DFT results

Compound  Case  Method  Remark  Result
amorphous ternary oxide containing indium and zinc in a mole ratio of 1 to 2  O atom (of a hydroxyl; neighbours Zn at 2.05 Å (which has 4 O), Zn at 2.12 Å (4 O), In at 2.25 Å (6 O); H at 0.971 Å; 0.97 Å from the defect) at interstitial H (charge +1; as a hydroxyl; nearest metals Zn at 2.4 Å, Zn at 2.5 Å, In at 2.7 Å, In at 2.7 Å and Zn at 3.0 Å)  r2SCAN with a full core hole  such values missed their lab check; a learned potential made the glass  O K-edge absorption onset shift relative to the same atom without the defect 2.13 eV; ΔE_centroid (O K-edge XAS, relative to the same atom without the defect) 0.82 eV
amorphous ternary oxide containing indium and gallium in a mole ratio of 1 to 2  O atom (of a hydroxyl; neighbours Ga at 1.87 Å (which has 4 O), In at 2.17 Å (6 O); H at 1.016 Å; 1.02 Å from the defect) at interstitial H (charge +1; as a hydroxyl; nearest metals Ga at 2.3 Å, In at 2.5 Å, Ga at 2.7 Å, Ga at 2.8 Å and In at 3.1 Å)  r2SCAN with half a core hole  such values missed their lab check; a learned potential made the glass  O K-edge absorption onset shift relative to the same atom without the defect 1.77 eV; ΔE_centroid (O K-edge XAS, relative to the same atom without the defect) 1.38 eV
amorphous ternary oxide containing indium and zinc in a mole ratio of 1 to 3  O atom (neighbours Zn at 1.95 Å (which has 4 O), Zn at 2.03 Å (5 O), Zn at 2.11 Å (4 O), In at 2.19 Å (5 O); 1.75 Å from the defect) at an O vacancy (charge +2; the missing O was bonded to 1 In and 2 Zn; nearest metals Zn at 2.2 Å, In at 2.2 Å, Zn at 2.2 Å, Zn at 2.5 Å and Zn at 2.8 Å)  LAK with a full core hole on r2SCAN geometries  such values missed their lab check; a learned potential made the glass  O K-edge absorption onset shift relative to the same atom without the defect 0.03 eV; ΔE_centroid (O K-edge XAS, relative to the same atom without the defect) -0.56 eV
amorphous ternary oxide containing indium and gallium in a mole ratio of 1 to 5  O atom (neighbours Ga at 1.84 Å (which has 4 O), In at 2.13 Å (5 O), In at 2.18 Å (6 O); 2.51 Å from the defect) at an O vacancy (charge 0; the missing O was bonded to 1 In and 2 Ga; nearest metals Ga at 1.5 Å, Ga at 1.7 Å, In at 2.2 Å, Ga at 3.5 Å and Ga at 3.6 Å)  r2SCAN with a full core hole  such values missed their lab check; a learned potential made the glass  O K-edge absorption onset shift relative to the same atom without the defect -0.43 eV; ΔE_centroid (O K-edge XAS, relative to the same atom without the defect) -0.18 eV
amorphous In-Ga-Zn-O (In:Ga:Zn = 2:2:1)  O atom (of a hydroxyl; neighbours Ga at 1.87 Å (which has 4 O), Ga at 2.05 Å (5 O); H at 0.997 Å; 1.0 Å from the defect) at interstitial H (charge +1; as a hydroxyl; nearest metals Ga at 2.2 Å, Ga at 2.5 Å, Ga at 2.7 Å, In at 2.8 Å and Ga at 3.3 Å)  LAK with a full core hole on r2SCAN geometries  such values missed their lab check; a learned potential made the glass  O K-edge absorption onset shift relative to the same atom without the defect 1.67 eV; ΔE_centroid (O K-edge XAS, relative to the same atom without the defect) 1.02 eV
amorphous In-Ga-Zn-O (In:Ga:Zn = 5:1:6)  O atom (of a hydroxyl; neighbours Zn at 1.98 Å (which has 4 O), Zn at 2.00 Å (4 O), In at 2.20 Å (5 O); H at 1.007 Å; 1.01 Å from the defect) at interstitial H (charge +1; as a hydroxyl; nearest metals Zn at 2.4 Å, Zn at 2.4 Å, In at 2.6 Å, Ga at 2.7 Å and In at 2.9 Å)  r2SCAN with a full core hole  such values missed their lab check; a learned potential made the glass  O K-edge absorption onset shift relative to the same atom without the defect 2.16 eV; ΔE_centroid (O K-edge XAS, relative to the same atom without the defect) 1.00 eV
amorphous In-Ga-Zn-O (In:Ga:Zn = 1:4:1)  O atom (of a hydroxyl; neighbours Ga at 1.94 Å (which has 4 O), Zn at 2.04 Å (4 O); H at 0.970 Å; 0.97 Å from the defect) at interstitial H (charge +1; as a hydroxyl; nearest metals Ga at 2.5 Å, Zn at 2.5 Å, In at 3.0 Å, Ga at 3.4 Å and In at 3.4 Å)  LAK with a full core hole on r2SCAN geometries  such values missed their lab check; a learned potential made the glass  O K-edge absorption onset shift relative to the same atom without the defect 2.01 eV; ΔE_centroid (O K-edge XAS, relative to the same atom without the defect) 0.91 eV
low-density amorphous InGaZnO4 (5.53 g/cm³)  O atom (of a hydroxyl; neighbours In at 2.15 Å (which has 6 O), In at 2.19 Å (6 O), In at 2.48 Å (6 O); H at 0.964 Å; 0.96 Å from the defect) at interstitial H (charge +1; as a hydroxyl; nearest metals In at 2.6 Å, Zn at 2.7 Å, In at 2.8 Å, Ga at 3.0 Å and In at 3.1 Å)  r2SCAN with half a core hole  such values missed their lab check; a learned potential made the glass  O K-edge absorption onset shift relative to the same atom without the defect 2.45 eV; ΔE_centroid (O K-edge XAS, relative to the same atom without the defect) 1.77 eV
amorphous ternary oxide containing indium and gallium in a mole ratio of 2 to 1  O atom (of a hydroxyl; neighbours In at 2.19 Å (which has 6 O), In at 2.34 Å (6 O), In at 2.49 Å (6 O); H at 0.979 Å; 0.98 Å from the defect) at interstitial H (charge +1; as a hydroxyl; nearest metals In at 2.5 Å, In at 2.7 Å, In at 2.7 Å, In at 2.8 Å and In at 2.9 Å)  LAK with a full core hole on r2SCAN geometries  such values missed their lab check; a learned potential made the glass  O K-edge absorption onset shift relative to the same atom without the defect 2.38 eV; ΔE_centroid (O K-edge XAS, relative to the same atom without the defect) 1.07 eV
amorphous In-Ga-Zn-O (In:Ga:Zn = 1:2:1)  O atom (neighbours Zn at 1.94 Å (which has 4 O), Ga at 1.98 Å (5 O), Zn at 2.08 Å (4 O), Ga at 2.15 Å (5 O); 2.52 Å from the defect) at an O vacancy (charge +2; the missing O was bonded to 1 In and 2 Zn; nearest metals Zn at 2.0 Å, In at 2.0 Å, Zn at 2.1 Å, Ga at 3.5 Å and In at 3.7 Å)  r2SCAN with half a core hole  such values missed their lab check; a learned potential made the glass; includes a lasting rearrangement of the glass  O K-edge absorption onset shift relative to the same atom without the defect -0.47 eV; ΔE_centroid (O K-edge XAS, relative to the same atom without the defect) -0.19 eV
amorphous ternary oxide containing gallium and zinc in a mole ratio of 5 to 1  O atom (neighbours Ga at 1.80 Å (which has 4 O), Ga at 1.81 Å (4 O); 3.35 Å from the defect) at an O vacancy (charge 0; the missing O was bonded to 3 Ga; nearest metals Ga at 1.5 Å, Ga at 1.7 Å, Ga at 2.4 Å, Ga at 3.1 Å and Ga at 3.4 Å)  LAK with a full core hole on r2SCAN geometries  such values missed their lab check; a learned potential made the glass  O K-edge absorption onset shift relative to the same atom without the defect -0.70 eV; ΔE_centroid (O K-edge XAS, relative to the same atom without the defect) -0.52 eV
amorphous In-Ga-Zn-O (In:Ga:Zn = 10:1:1)  O atom (neighbours In at 2.06 Å (which has 5 O), In at 2.10 Å (5 O), In at 2.17 Å (5 O); 2.54 Å from the defect) at an O vacancy (charge 0; the missing O was bonded to 3 In and 1 Ga; nearest metals Ga at 1.5 Å, In at 2.2 Å, In at 2.2 Å, In at 2.8 Å and In at 3.6 Å)  LAK with a full core hole on r2SCAN geometries  such values missed their lab check; a learned potential made the glass; the structure isn't a minimum in HSE06; includes a lasting rearrangement of the glass  O K-edge absorption onset shift relative to the same atom without the defect -0.10 eV; ΔE_centroid (O K-edge XAS, relative to the same atom without the defect) -0.26 eV
amorphous In-Ga-Zn-O (In:Ga:Zn = 4:2:3)  O atom (of those within 4 Å) whose 1s level changes most at an O vacancy (charge +2)  LAK with a full core hole on r2SCAN geometries  such values missed their lab check; a learned potential made the glass; some sites aren't minima in HSE06; some sites include a lasting rearrangement of the glass  per-atom defect-induced shift of the O K-edge onset, averaged over the 5 O sites coordinated by 2 In, 1 Ga and 1 Zn 0.03 eV; O K-edge NEXAFS onset shift from the defect-free reference at the same atom, averaged over 3 sites with 3 In nearest neighbors -0.07 eV; O K-edge XANES onset energy shift with respect to the same atom in the defect-free host, averaged over the 3 sites where the absorber is bonded to 3 In and 1 Zn -0.62 eV; shift of the intensity-weighted mean energy of the oxygen K-edge absorption from the same atom's defect-free value, averaged across 24 sites -0.09 eV; O K-edge absorption centroid shift relative to the same atom without the defect, minimum over 24 sites -0.54 eV; change in centroid energy of an atom's O K-edge absorption on introducing the defect, highest of 24 sites 0.37 eV
amorphous ternary oxide containing gallium and zinc in a mole ratio of 1 to 5  O atom (neighbours Ga at 1.79 Å (which has 4 O), Zn at 1.92 Å (3 O), Zn at 1.93 Å (4 O); 2.71 Å from the defect) at an O vacancy (charge 0; the missing O was bonded to 1 Ga and 2 Zn; nearest metals Ga at 1.6 Å, Zn at 1.6 Å, Zn at 1.7 Å, Zn at 3.2 Å and Ga at 3.3 Å)  r2SCAN with a full core hole  such values missed their lab check; a learned potential made the glass  O K-edge absorption onset shift relative to the same atom without the defect -0.08 eV; ΔE_centroid (O K-edge XAS, relative to the same atom without the defect) -0.07 eV
amorphous ternary oxide containing indium and gallium in a mole ratio of 1 to 1  O atom (neighbours Ga at 1.92 Å (which has 5 O), In at 2.11 Å (5 O), In at 2.23 Å (6 O), In at 2.40 Å (4 O); 2.73 Å from the defect) at an O vacancy (charge 0; the missing O was bonded to 2 In and 1 Ga; nearest metals Ga at 1.6 Å, In at 2.0 Å, In at 2.3 Å, In at 3.6 Å and In at 3.7 Å)  r2SCAN with a full core hole  such values missed their lab check; a learned potential made the glass  O K-edge absorption onset shift relative to the same atom without the defect -0.59 eV; ΔE_centroid (O K-edge XAS, relative to the same atom without the defect) -0.02 eV